Calculated properties

Task: estimate the LAK on r²SCAN geometries result for an O atom (bonded to 2 In and 2 Ga; to 1 In and 2 Ga without the defect; 2.42 Å from the defect) at interstitial H (charge -1; as H on metal; nearest metals Ga at 1.7 Å, Ga at 1.8 Å, Ga at 2.3 Å, Ga at 2.8 Å and In at 3.3 Å) in amorphous In-Ga oxide (In:Ga = 1:5) (remark: such values missed their lab check; a learned potential made the glass; usually not the lowest form at this charge).
Answer: nuclear quadrupole coupling constant C_Q of ¹⁷O 2.99 MHz

Task: estimate the transition-state theory on rev-vdW-DF2//r²SCAN+rVV10 result for the reaction MoO2Cl2 → MoO2Cl* + Cl* at a full inhibitor layer of trimethoxy(propyl)silane (bound by Si(nPr)(OMe)3 → SiC6H15O3* + ½ H2; 1.9 per nm²), less one molecule per cell, on clean Ru(0001) (10 Pa gas pressure, 1.57 nm² cell) (remark: not checked against measurements; an upper limit; with estimated vibrations).
Answer: log10 of the reactive sticking coefficient at 400 °C 0.0

Task: estimate the rev-vdW-DF2//r²SCAN+rVV10 result for the reaction [C4H10O3P]* + Ru(tmm)(CO)3 → [C4H10O3P]Ru(tmm)(CO)2* + CO (Ru(tmm)(CO)3 = tricarbonyl(trimethylenemethane)ruthenium) at a full inhibitor layer of butylphosphonic acid (bound by BuPO3H2 → PC4H10O3* + ½ H2; 5.9 per nm²) on clean Mo(110) (A = 1.54 nm² per cell) (remark: not checked against measurements; from a constrained structure, not a true saddle).
Answer: transition-state energy referenced to the reactants at infinite separation 7.44 eV and activation barrier relative to the adsorbed state 7.70 eV

Q: What does RPBE at r²SCAN's lattice give for the N_O-Al_Si complex in low quartz (SiO2) (charge 0, C1 symmetry, local vibrational mode: the only one, mainly a stretch of Si-N, in a phonon gap) (remark: its lab check passed, but had no case like this; may lie within the host's longitudinal optical band)?
A: The harmonic wavenumber is 884 cm-1.